First-principles data

Task: estimate the LAK ΔSCF on r2SCAN geometries result for a Zn atom (neighbours O at 1.96, 1.99, 2.03 and 2.05 Å; nearest metal In at 3.16 Å; 2.34 Å from the defect) at an O vacancy (charge +2; the missing O was bonded to 2 In and 2 Zn; nearest metals Zn at 2.3 Å, In at 2.5 Å, Zn at 3.1 Å, Ga at 3.3 Å and In at 3.3 Å) in a-InGaZnO4 at a low density of 5.24 g/cm³ (remark: not checked against measurements; a learned potential made the glass; without the cell's charged background, about 0.2 eV higher per unit of positive charge).
Answer: Zn 2p chemical shift in binding energy, referenced to the average of all Zn sites in the defect-free film 0.68 eV